Computed values

In$_{2}$GaAsSb$_{2}$ (space group Cm, #8) by DFT-r2SCAN -> volume 24.7 Å³ per atom